LDA predicts that PtAu4 (I4/m) has a softest optical mode frequency at q = 0 (negative if unstable) of 96.61 cm-1.

r2SCAN+rVV10 predicts that ordered Hf0.75Zr0.25Se2 (P-3m1, No. 164) (under 4 GPa pressure) has a softest optical mode frequency at q = 0 (negative if unstable) of 23.20 cm-1.

PBEsol predicts that TiVSi (P4/nmm, No. 129) (+2% uniaxial deformation along [100]) has a softest optical mode frequency at q = 0 (negative if unstable) of 163.2 cm-1.

r2SCAN+rVV10 predicts that TiSnTe4 (P3m1, No. 156) (-0.75% isotropic strain within the (0001) plane) has a softest optical mode frequency at q = 0 (negative if unstable) of 16.51 cm-1.

r²SCAN predicts that chalcopyrite MgSiAs2 (I-42d, No. 122) (-3% isotropic strain within the (110) plane) has a softest optical mode frequency at q = 0 (negative if unstable) of 79.31 cm-1, a Tr(κ_L)/3 at room temperature of 16.74 W/m·K, a κ_L perpendicular to c at room temperature of 17.20 W/m·K, a lattice thermal conductivity in the c direction at room temperature of 15.84 W/m·K and a direction-averaged lattice contribution to the thermal conductivity at room temperature with every element isotopically pure of 16.95 W/m·K.

PBEsol gives wurtzite-derived Zn2PN3 (uniaxial strain ∥ [100]: +2%, transverse dimensions constant) a softest optical mode frequency at q = 0 (negative if unstable) of 125.8 cm-1, a one-third of the trace of the high-frequency dielectric tensor of 5.499 and a directionally averaged long-wavelength refractive index of 2.345.

PBEsol predicts that ordered Cs0.5Rb0.5BiF4 (C2, No. 5) has a softest optical mode frequency at q = 0 (negative if unstable) of 34.69 cm-1, a one-third of the trace of the high-frequency dielectric tensor of 2.787 and a directionally averaged long-wavelength refractive index of 1.669.

HSE06 gives MgHg3S3Te (Pmn21) a softest optical mode frequency at q = 0 (negative if unstable) of 23.52 cm-1.

PBEsol gives Sr2RhZn (Amm2, No. 38) a softest optical mode frequency at q = 0 (negative if unstable) of 76.74 cm-1, an electron-phonon coupling parameter of 0.217 and an electronic mean free path at room temperature of 9.638 nm.

PBEsol gives BaAl2Se4 (Cccm, No. 66) a softest optical mode frequency at q = 0 (negative if unstable) of 32.07 cm-1, a Tr(κ_L)/3 at room temperature of 2.201 W/m·K and a direction-averaged lattice contribution to the thermal conductivity at room temperature with every element isotopically pure of 2.232 W/m·K.

HSE06 predicts that CoN (F-43m, No. 216) (uniaxial strain ∥ [110]: -4.5%, transverse dimensions constant) has a softest optical mode frequency at q = 0 (negative if unstable) of 705.8 cm-1.

r²SCAN gives SnSi2 (I-4m2, No. 119) (under 4 GPa pressure) a softest optical mode frequency at q = 0 (negative if unstable) of 65.27 cm-1, a Tr(κ_L)/3 at room temperature of 50.41 W/m·K, a κ_L perpendicular to c at room temperature of 56.25 W/m·K and a direction-averaged lattice contribution to the thermal conductivity at room temperature with every element isotopically pure of 56.46 W/m·K.